| Crystal | System | Theory | Remark | Result |
|---|---|---|---|---|
| I atom on Ir(111) precovered with 2.5 N,N′-dimethylacetamidinate (Me-amd) groups per nm² | 1.61 nm² cell, Me-amd: N,N'-dimethylacetamidinate | r2SCAN+rVV10//rev-vdW-DF2 | the same calculation in rev-vdW-DF2 missed its lab check on clean surfaces; the clean surface's cell may differ in width | shift in adsorption energy vs. the clean surface (positive if weaker) 0.18 eV |
| CH2C(C)CH adsorbed on RuAl(110) exposing both Al and Ru atoms | - | r2SCAN+rVV10//rev-vdW-DF2 | the same calculation in rev-vdW-DF2 missed its lab check; the slab's lower magnetic state isn't used | energy of formation from CH4(g) and H2(g) 4.94 eV |
| amorphous Al2O3 film on amorphous InGaZn4O7 | O atom (bonded to 3 Al at 1.76 to 1.83 Å; 3.4 Å from the defect's centre; 4.1 Å into the amorphous Al2O3 from the interface) at an O vacancy with 2 N in place of 2 O beside it (charge 0; 0.7 Å into the amorphous Al2O3 from the interface) in a stack | HSE06 ΔSCF | atoms' shifts narrowly missed their lab check; one small model of the interface; includes a wider rearrangement of the stack; atoms move off their sites | O 1s BE shift vs. the same atom without the defect 0.54 eV |
| Si0.5Ge0.5(100)-(2×1), with one H on each dimer atom | etch step (*Ge)(*Si)(*SiH)Ge(OH) + H2O(g) + H2O(g) → (*Ge)(*Si)Ge(OH)2 + *SiH2 + H2O(g) (H2O breaking the Ge-Si dimer bond, with a second H2O as the proton's relay), at the Ge that starts bonded to O at 1.81, Si at 2.40, Si at 2.48 and Ge at 2.45 Å, whose 2.48 Å bond breaks, 1.22 nm² cell | HSE06-D3(BJ)//r2SCAN+rVV10 | its k-points omit Γ, so the gap may be too wide; one random arrangement of the alloy | calculated electronic gap of the starting thin slab model, counting surface states 2.04 eV; energy of the highest occupied state of the initial slab, referenced to vacuum -5.27 eV; slab LUMO energy vs. vacuum before the reaction step -3.23 eV; calculated Eg (thin slab with surface states, after the step, any gaseous product desorbed) 2.12 eV; highest occupied eigenvalue of the reacted slab, referenced to the vacuum level, with no gas-phase products present -5.16 eV; E_LUMO − E_vac of the slab (after the step, any gaseous product desorbed) -3.04 eV |